According to transition-state theory on optB88-vdW//r²SCAN+rVV10 (no better than guessing on published processes), the initial uptake of RuO4 after the inhibitor butyl(dimethylamino)dimethylsilane (100 Pa; a full layer wherever it stays) on clean (0001) surface of ruthenium in comparison with amorphous SiO₂ bearing 4.1 OH per square nanometer (P_prec = 10 Pa) (remark: r2SCAN+rVV10 missed its lab check on sticking probabilities; first steps on ideal surfaces, not a film's selectivity; one patch of a glass that a learned potential made; the slab has a lower form; this approach missed its lab check on selectivity; uptake on Ru(0001) may be too high; uptake on SiO2 may be too high) has a log10 of the uptake rate ratio of Ru(0001) to SiO₂ at 150 °C of 7.4 and a log10 of the uptake rate ratio of Ru(0001) to SiO₂ at 250 °C of 7.4.